Calculated properties

When Fe on the Ga site in Ga2GeSe [I-42d, tetragonal] (at the allowed chemical potentials that minimize its formation energy) is calculated with r2SCAN with HSE06 band edges (remark: further charges may be stable), the formation energy at the VBM for charge state 0 is 1.92 eV, the formation energy at the VBM for charge state -1 is 2.64 eV and the formation energy at the VBM for charge state -2 is 4.19 eV. When K on the Ba site in BaYCuTe2Se [Cmcm, orthorhombic] is calculated with r2SCAN+rVV10 with HSE06 band edges, the acceptor ionization energy (-1/0) is 0.03 eV and the trap depth Ec − Et (-1/0) is 1.24 eV. We ran r2SCAN+rVV10 on a neutral vacancy on the Se sublattice in 1T-VSe2 (Se-rich) and found that its formation energy without structural relaxation is 2.26 eV and its change in net magnetisation is 1.3 μ_B. We ran r2SCAN on the (100) surface of NiPd3Si4 [P21/m] (ending in half a plane of Pd over Si) and found that its mean in-plane tensile surface stress is 2.8 N/m. When a randomly mixed alloy of Dy0.25Gd0.75VO3 [Pnma, orthorhombic] is calculated with r2SCAN+U, the heat of formation is -3.26 eV per atom. When the (100) BaSr2Mn2Si4O14 surface [C2, monoclinic] (terminated by half a plane of BaMn2, with 2 O beneath) is calculated with r2SCAN+U, the surface energy per unit area is 1.55 J/m2. When N on the O site adjacent to Al on the Hf site in monoclinic HfO2 is calculated with r2SCAN (remark: Al_Hf–N_O(+4) has rearranged away from the named sites), the trap level Et − Ev (+3/+4) is 0.19 eV. We ran RPA+ on HSE06's orbitals on Al vacancy migration in wurtzite AlN (triply negative) (remark: not checked against measurements) and found that its activation energy for one nearest-neighbor hop (3.07 Å) is 2.48 eV. When the (100) In3AlP4 surface [P-43m, cubic] (terminated by half a plane of In, with 2 P beneath, from the bulk band edges) is calculated with r2SCAN, the electron affinity χ is 3.35 eV. We ran r2SCAN+rVV10 with HSE06 band edges on F on the S site in Ba6Te3SeS2 [C2/m, monoclinic] (at the allowed chemical potentials that minimize its formation energy) and found that its formation energy at the VBM for charge state +1 is -1.38 eV and its formation energy at the VBM for charge state 0 is 0.93 eV. We ran r2SCAN on the (011) surface of Zr5Pd9P7 [Amm2] (ending in Pd over P and Pd and, on the other side, ending in P over Pd) and found that its average surface energy is 1.55 J/m2 and its mean tensile surface stress averaged over in-plane directions is 1.6 N/m. When Pb on the Bi site in LaBi3Te6 [P21/m, monoclinic] (at (0.6, 0.25, 0.15) on a 2e lattice site) is calculated with HSE06, the acceptor ionization energy (-1/0) is 0.00 eV and the trap depth Ec − Et (-1/0) is 1.13 eV.